LDA run on InGaSb2 [P3m1] finished: formation energy = -0.09 eV atom⁻¹